Computed values

Crystal  System  Functional  Remark  Energy of the crystal that it was cut from relative to the bulk monoclinic (P21/c) phase [meV per cation]
a free-standing (001) film of 2 cation layers cut from tetragonal (P42/nmc) Hf0.5Zr0.5O2  indexed on a 3.6 × 3.6 × 5.2 Å cell, Hf and Zr in alternate planes, bare, held to its symmetry  PBEsol on r2SCAN+rVV10 geometries  not checked against measurements  106.7
free-standing (101) slab of polar orthorhombic (Pca21) HfO2 with 8 cation layers  polar axis c, 1×2 cell, with 1 × (OH⁻ added on the positive face and H⁺ added on the negative face) per 73 Å² cell  r2SCAN on r2SCAN+rVV10 geometries  not checked against measurements  61.7
a free-standing (110) film of 6 cation layers cut from tetragonal (P42/nmc) ZrO2  indexed on a 3.6 × 3.6 × 5.2 Å cell, with 1 × (O replaced by 2 F) on each face per 26 Å² cell  r2SCAN+rVV10  not checked against measurements  60.9